Calculated properties

| Compound | System | Theory | Integrated spin density summed over all Au sites [electrons] | Integrated spin density summed over all Li sites [electrons] | Integrated spin density summed over all Si sites [electrons] |
|---|---|---|---|---|---|
| Si-I | Li–Au complex (Li$_\text{i}$–Au$_\text{Si}$), q = -1, S = 1/2, approximately C1 symmetry | r²SCAN on HSE06 geometries | 0.18 | 0.01 | 0.81 |